At the LAK on r²SCAN geometries level, an O atom (bonded to 2 Ga and 2 Zn; 3.43 Å from the defect) at interstitial H (charge -1; as a hydroxyl; nearest metals Ga at 2.4 Å, Ga at 2.5 Å, Zn at 2.5 Å, Ga at 2.6 Å and In at 2.7 Å) in amorphous InGaZnO4 (cooled at 3 K/ps) (remark: such values missed their lab check; a learned potential made the glass; metals trap two of the electrons, and in HSE06 such forms are almost never as stable as charge +1; includes a lasting rearrangement of the glass; the sign means little, as η is near 1) shows a ¹⁷O C_Q of 2.40 MHz.